Calculated properties

We ran r2SCAN+U on F6Mg2Mn in #162 (T/K = 600) and found that its third-order force as a percentage of the second-order force for classical thermal displacements is 27, its four-phonon percentage of the total scattering rate of heat-carrying phonons is 13 and its tunnelling contribution as a percentage of thermal conductivity is 16.

When Ba2CoGe2O7 in P-421m (at 300 K) is calculated with r2SCAN+U, the third-order force as a percentage of the second-order force for classical thermal displacements is 17, the four-phonon percentage of the total scattering rate of heat-carrying phonons is 13 and the tunnelling contribution as a percentage of thermal conductivity is 15.